Calculated properties

[r2SCAN+rVV10] orthorhombic (Pca2_1) ZrO2(111) ferroelectric capacitor with Ru(0001) electrodes at zero bias, 6 cation planes thick, hcp Ru strained to fit the film, abrupt single-domain model, polarization counted from cubic fluorite, with 1/2 F added for each outermost cation at its top interface, polarized away from the top interface (remark: not checked against measurements; includes any change in the interface's reconstruction): energy change from the stoichiometric interface (relative to F2 at 0 K, uncorrected) = -3.40 eV per F added